Computed values

formula  method  remark  density of the dielectric [g/cm3]  high-frequency dielectric constant of the insulator
amorphous Ca2La2O5/GaN gate stack  DFT-r2SCAN  a learned potential made the glass  4.470  3.623
amorphous Si0.9Hf0.1O2 on GaP  DFT-r2SCAN  a learned potential made the glass; this method failed its lab check  2.778  2.253
amorphous Lu0.6Y0.4O1.5/GaN gate stack  DFT-r2SCAN  a learned potential made the glass  7.552  3.758
amorphous Zn0.6Ho0.4O1.2/GaN gate stack  DFT-r2SCAN  a learned potential made the glass  7.035  3.891
amorphous Ge2Sc2O7/4H-SiC gate stack  DFT-r2SCAN  a learned potential made the glass  3.798  3.318
amorphous GeSiO4/GaN gate stack  DFT-r2SCAN  a learned potential made the glass  2.996  2.359
amorphous MgO on InP  DFT-r2SCAN  a learned potential made the glass; this method failed its lab check  2.906  2.899
amorphous Si0.8Ge0.2O2/GaN gate stack  DFT-r2SCAN  a learned potential made the glass  2.526  2.203
amorphous B0.6La0.4O0.91N0.39/single-layer WSe2 gate stack  DFT-r2SCAN  a learned potential made the glass; this method failed its lab check  4.516  3.806
amorphous BGaO3/GaN gate stack  DFT-r2SCAN  a learned potential made the glass  3.214  2.540
amorphous BeO0.61N0.26/InSb gate stack  DFT-r2SCAN  a learned potential made the glass; this method failed its lab check  2.335  3.076
amorphous MgO on SiGe  DFT-r2SCAN  a learned potential made the glass; this method failed its lab check  2.906  2.899
amorphous Sc0.6Zr0.4O1.7/4H-SiC gate stack  DFT-r2SCAN  a learned potential made the glass  4.376  4.329
amorphous HfO1.22N0.52/single-layer WSe2 gate stack  DFT-r2SCAN  a learned potential made the glass; this method failed its lab check  9.632  5.165
amorphous ScYO3/single-layer WSe2 gate stack  DFT-r2SCAN  a learned potential made the glass; this method failed its lab check  4.396  3.976
amorphous Hf0.6Si0.4O2/GaN gate stack  DFT-r2SCAN  a learned potential made the glass  5.675  3.046